{"compound": "La2Zn2Si3", "space_group": "Cmcm", "method": "DFT (r2SCAN)", "unscreened Drude ħω_p [eV]": 2.55, "lowest principal unscreened plasma frequency [eV]": 2.36, "lowest bulk plasmon energy [eV]": 13.91, "plasmonic figure of merit −ε′/ε″ at 633 nm": 0.10, "opaque-surface solar absorptance α_sol [%]": 41, "luminous transmittance of a 10 nm thick film [%]": 24}
{"compound": "Ca2Mg2Zn", "space_group": "R-3m", "method": "DFT (r2SCAN)", "unscreened Drude ħω_p [eV]": 4.95, "lowest principal unscreened plasma frequency [eV]": 4.15, "lowest bulk plasmon energy [eV]": 9.85, "plasmonic figure of merit −ε′/ε″ at 633 nm": 1.2, "opaque-surface solar absorptance α_sol [%]": 25, "luminous transmittance of a 10 nm thick film [%]": 39}
{"compound": "SrYPd₁₀", "space_group": "Pmmm", "method": "DFT (r2SCAN)", "unscreened Drude ħω_p [eV]": 4.28, "lowest principal unscreened plasma frequency [eV]": 3.35, "lowest bulk plasmon energy [eV]": 7.51, "plasmonic figure of merit −ε′/ε″ at 633 nm": 0.42, "opaque-surface solar absorptance α_sol [%]": 36, "luminous transmittance of a 10 nm thick film [%]": 25}
{"compound": "ordered Y₂PSe₀.₇₅S₀.₂₅", "space_group": "R3̄m", "method": "DFT (r2SCAN)", "unscreened Drude ħω_p [eV]": 4.45, "lowest principal unscreened plasma frequency [eV]": 3.77, "lowest bulk plasmon energy [eV]": 1.82, "transparency window width above the plasmon energy [eV]": 0.44, "opaque-surface solar absorptance α_sol [%]": 54, "luminous transmittance of a 10 nm thick film [%]": 80}
{"compound": "Sc₅Mg₄Ti", "space_group": "P4/mmm", "method": "DFT (r2SCAN)", "unscreened Drude ħω_p [eV]": 3.10, "lowest principal unscreened plasma frequency [eV]": 1.45, "lowest bulk plasmon energy [eV]": 4.33, "transparency window width above the plasmon energy [eV]": 0.00, "plasmonic figure of merit −ε′/ε″ at 633 nm": 0.38, "opaque-surface solar absorptance α_sol [%]": 40}
{"compound": "TiNi₂Al₃", "space_group": "P4/mmm", "method": "DFT (r2SCAN)", "unscreened Drude ħω_p [eV]": 4.37, "lowest principal unscreened plasma frequency [eV]": 4.06, "lowest bulk plasmon energy [eV]": 17.75, "plasmonic figure of merit −ε′/ε″ at 633 nm": 0.14, "opaque-surface solar absorptance α_sol [%]": 42, "luminous transmittance of a 10 nm thick film [%]": 28}
{"compound": "Pt₃AgB", "space_group": "C2/m", "method": "DFT (r2SCAN)", "unscreened Drude ħω_p [eV]": 5.40, "lowest principal unscreened plasma frequency [eV]": 5.10, "lowest bulk plasmon energy [eV]": 22.03, "plasmonic figure of merit −ε′/ε″ at 633 nm": 0.47, "opaque-surface solar absorptance α_sol [%]": 36, "luminous transmittance of a 10 nm thick film [%]": 30}
{"compound": "La₂PdAu₃", "space_group": "Pmm2", "method": "DFT (r2SCAN)", "unscreened Drude ħω_p [eV]": 4.41, "lowest principal unscreened plasma frequency [eV]": 3.90, "lowest bulk plasmon energy [eV]": 10.65, "plasmonic figure of merit −ε′/ε″ at 633 nm": 0.36, "opaque-surface solar absorptance α_sol [%]": 44, "luminous transmittance of a 10 nm thick film [%]": 44}
{"compound": "VMnRu₂", "space_group": "P4/mmm", "method": "DFT (r2SCAN)", "unscreened Drude ħω_p [eV]": 4.43, "lowest principal unscreened plasma frequency [eV]": 4.32, "lowest bulk plasmon energy [eV]": 10.23, "opaque-surface solar absorptance α_sol [%]": 35, "luminous transmittance of a 10 nm thick film [%]": 9, "spectral extent of optical hyperbolicity [eV]": 0.00}
{"compound": "MgPd4PtSb", "space_group": "P4/mmm", "method": "DFT (r2SCAN)", "unscreened Drude ħω_p [eV]": 4.72, "lowest principal unscreened plasma frequency [eV]": 4.27, "plasmonic figure of merit −ε′/ε″ at 633 nm": 0.29, "opaque-surface solar absorptance α_sol [%]": 37, "luminous transmittance of a 10 nm thick film [%]": 21, "spectral extent of optical hyperbolicity [eV]": 0.00}
{"compound": "LaIrPO", "space_group": "P4/nmm", "method": "DFT (r2SCAN)", "unscreened Drude ħω_p [eV]": 3.31, "lowest principal unscreened plasma frequency [eV]": 0.66, "lowest bulk plasmon energy [eV]": 4.40, "threshold photon energy ħω_ib for interband absorption [eV]": 0.47, "transparency window width above the plasmon energy [eV]": 0.00, "opaque-surface solar absorptance α_sol [%]": 64}
{"compound": "Zr₆NiSe₂", "space_group": "P6̄2m", "method": "DFT (r2SCAN)", "unscreened Drude ħω_p [eV]": 2.96, "lowest principal unscreened plasma frequency [eV]": 1.15, "lowest bulk plasmon energy [eV]": 18.65, "plasmonic figure of merit −ε′/ε″ at 633 nm": 0.04, "opaque-surface solar absorptance α_sol [%]": 42, "luminous transmittance of a 10 nm thick film [%]": 22}
{"compound": "Ca₂IrIn₈", "space_group": "P4/mmm", "method": "DFT (r2SCAN)", "unscreened Drude ħω_p [eV]": 4.74, "lowest principal unscreened plasma frequency [eV]": 3.82, "lowest bulk plasmon energy [eV]": 11.86, "plasmonic figure of merit −ε′/ε″ at 633 nm": 0.66, "opaque-surface solar absorptance α_sol [%]": 27, "luminous transmittance of a 10 nm thick film [%]": 18}
{"compound": "Zr4CNS2", "space_group": "P-3m1", "method": "DFT (r2SCAN)", "unscreened Drude ħω_p [eV]": 4.20, "lowest principal unscreened plasma frequency [eV]": 2.91, "lowest bulk plasmon energy [eV]": 19.92, "plasmonic figure of merit −ε′/ε″ at 633 nm": 0.22, "opaque-surface solar absorptance α_sol [%]": 44, "luminous transmittance of a 10 nm thick film [%]": 35}
{"compound": "PtCuZnGa", "space_group": "F-43m", "method": "DFT (r2SCAN)", "unscreened Drude ħω_p [eV]": 8.54, "lowest bulk plasmon energy [eV]": 2.31, "transparency window width above the plasmon energy [eV]": 0.00, "plasmonic figure of merit −ε′/ε″ at 633 nm": 4.2, "opaque-surface solar absorptance α_sol [%]": 23, "luminous transmittance of a 10 nm thick film [%]": 65}
{"compound": "MgGaAl₃", "space_group": "P2₁/m", "method": "DFT (r2SCAN)", "unscreened Drude ħω_p [eV]": 7.04, "lowest principal unscreened plasma frequency [eV]": 5.96, "lowest bulk plasmon energy [eV]": 14.33, "plasmonic figure of merit −ε′/ε″ at 633 nm": 1.0, "opaque-surface solar absorptance α_sol [%]": 17, "luminous transmittance of a 10 nm thick film [%]": 9}
{"compound": "YbRhIn", "space_group": "Pnma", "method": "DFT (r2SCAN)", "unscreened Drude ħω_p [eV]": 3.15, "lowest principal unscreened plasma frequency [eV]": 2.79, "lowest bulk plasmon energy [eV]": 12.82, "plasmonic figure of merit −ε′/ε″ at 633 nm": 0.31, "opaque-surface solar absorptance α_sol [%]": 38, "luminous transmittance of a 10 nm thick film [%]": 27}
{"compound": "Y₂PdAg", "space_group": "P2₁/m", "method": "DFT (r2SCAN)", "unscreened Drude ħω_p [eV]": 3.76, "lowest principal unscreened plasma frequency [eV]": 3.08, "lowest bulk plasmon energy [eV]": 11.63, "plasmonic figure of merit −ε′/ε″ at 633 nm": 0.44, "opaque-surface solar absorptance α_sol [%]": 39, "luminous transmittance of a 10 nm thick film [%]": 38}
{"compound": "Y₄SiTeSe₂", "space_group": "P2/m", "method": "r²SCAN+rVV10", "unscreened Drude ħω_p [eV]": 3.87, "lowest principal unscreened plasma frequency [eV]": 3.17, "lowest bulk plasmon energy [eV]": 16.38, "opaque-surface solar absorptance α_sol [%]": 59, "luminous transmittance of a 10 nm thick film [%]": 50, "spectral extent of optical hyperbolicity [eV]": 0.00}
{"compound": "LaCo₂Ga₂", "space_group": "I4/mmm", "method": "DFT (r2SCAN)", "unscreened Drude ħω_p [eV]": 2.79, "lowest principal unscreened plasma frequency [eV]": 2.53, "lowest bulk plasmon energy [eV]": 13.84, "plasmonic figure of merit −ε′/ε″ at 633 nm": 0.44, "opaque-surface solar absorptance α_sol [%]": 44, "luminous transmittance of a 10 nm thick film [%]": 31}
{"compound": "Hf₃PdAl₃", "space_group": "Cmcm", "method": "DFT (r2SCAN)", "unscreened Drude ħω_p [eV]": 3.95, "lowest principal unscreened plasma frequency [eV]": 2.40, "lowest bulk plasmon energy [eV]": 17.16, "plasmonic figure of merit −ε′/ε″ at 633 nm": 0.05, "opaque-surface solar absorptance α_sol [%]": 45, "luminous transmittance of a 10 nm thick film [%]": 30}
{"compound": "Sc2MnAl3", "space_group": "P63/mmc", "method": "DFT (r2SCAN)", "unscreened Drude ħω_p [eV]": 2.81, "lowest principal unscreened plasma frequency [eV]": 2.50, "lowest bulk plasmon energy [eV]": 15.39, "plasmonic figure of merit −ε′/ε″ at 633 nm": 0.12, "opaque-surface solar absorptance α_sol [%]": 43, "luminous transmittance of a 10 nm thick film [%]": 25}
{"compound": "Sr₈In₂Al", "space_group": "Immm", "method": "DFT (r2SCAN)", "unscreened Drude ħω_p [eV]": 1.48, "lowest principal unscreened plasma frequency [eV]": 1.13, "lowest bulk plasmon energy [eV]": 9.31, "plasmonic figure of merit −ε′/ε″ at 633 nm": 0.26, "opaque-surface solar absorptance α_sol [%]": 47, "luminous transmittance of a 10 nm thick film [%]": 38}
{"compound": "Nb₄GaC₂", "space_group": "Cmcm", "method": "DFT (r2SCAN)", "unscreened Drude ħω_p [eV]": 3.28, "lowest principal unscreened plasma frequency [eV]": 2.55, "lowest bulk plasmon energy [eV]": 21.37, "opaque-surface solar absorptance α_sol [%]": 44, "luminous transmittance of a 10 nm thick film [%]": 23, "spectral extent of optical hyperbolicity [eV]": 0.00}
{"compound": "ZrMnAl₅", "space_group": "P4/mmm", "method": "DFT (r2SCAN)", "unscreened Drude ħω_p [eV]": 2.87, "lowest principal unscreened plasma frequency [eV]": 2.34, "lowest bulk plasmon energy [eV]": 16.64, "plasmonic figure of merit −ε′/ε″ at 633 nm": 0.09, "opaque-surface solar absorptance α_sol [%]": 43, "luminous transmittance of a 10 nm thick film [%]": 24}
{"compound": "BaIrCu₂", "space_group": "R3m", "method": "DFT (r2SCAN)", "unscreened Drude ħω_p [eV]": 3.96, "lowest principal unscreened plasma frequency [eV]": 2.13, "lowest bulk plasmon energy [eV]": 16.90, "opaque-surface solar absorptance α_sol [%]": 48, "luminous transmittance of a 10 nm thick film [%]": 30, "spectral extent of optical hyperbolicity [eV]": 0.00}
{"compound": "Y₄Pt₂O", "space_group": "P2₁/m", "method": "DFT (r2SCAN)", "unscreened Drude ħω_p [eV]": 2.22, "lowest principal unscreened plasma frequency [eV]": 1.69, "lowest bulk plasmon energy [eV]": 11.19, "plasmonic figure of merit −ε′/ε″ at 633 nm": 0.41, "opaque-surface solar absorptance α_sol [%]": 46, "luminous transmittance of a 10 nm thick film [%]": 46}
{"compound": "Ni3Cu4Ge2", "space_group": "P-62m", "method": "DFT (r2SCAN)", "unscreened Drude ħω_p [eV]": 4.10, "lowest principal unscreened plasma frequency [eV]": 3.98, "lowest bulk plasmon energy [eV]": 15.69, "plasmonic figure of merit −ε′/ε″ at 633 nm": 0.41, "opaque-surface solar absorptance α_sol [%]": 38, "luminous transmittance of a 10 nm thick film [%]": 30}
{"compound": "MgHfPdCu", "space_group": "F4̄3m", "method": "DFT (r2SCAN)", "unscreened Drude ħω_p [eV]": 5.44, "lowest bulk plasmon energy [eV]": 13.14, "plasmonic figure of merit −ε′/ε″ at 633 nm": 0.57, "opaque-surface solar absorptance α_sol [%]": 37, "luminous transmittance of a 10 nm thick film [%]": 48, "mean imaginary dielectric constant ε₂ due to interband transitions at wavelengths of 800 to 2500 nm": 30}
{"compound": "Mg3WPd12", "space_group": "P4/mmm", "method": "DFT (r2SCAN)", "unscreened Drude ħω_p [eV]": 3.32, "lowest principal unscreened plasma frequency [eV]": 2.49, "plasmonic figure of merit −ε′/ε″ at 633 nm": 0.37, "opaque-surface solar absorptance α_sol [%]": 35, "luminous transmittance of a 10 nm thick film [%]": 21, "spectral extent of optical hyperbolicity [eV]": 0.00}
{"compound": "Nb₂NiRh", "space_group": "I4/mmm", "method": "DFT (r2SCAN)", "unscreened Drude ħω_p [eV]": 6.41, "lowest principal unscreened plasma frequency [eV]": 6.32, "lowest bulk plasmon energy [eV]": 13.79, "plasmonic figure of merit −ε′/ε″ at 633 nm": 0.42, "opaque-surface solar absorptance α_sol [%]": 32, "luminous transmittance of a 10 nm thick film [%]": 16}
{"compound": "Zr₃CBi", "space_group": "Cmmm", "method": "DFT (r2SCAN)", "unscreened Drude ħω_p [eV]": 3.03, "lowest principal unscreened plasma frequency [eV]": 2.38, "lowest bulk plasmon energy [eV]": 17.24, "opaque-surface solar absorptance α_sol [%]": 49, "luminous transmittance of a 10 nm thick film [%]": 31, "spectral extent of optical hyperbolicity [eV]": 0.00}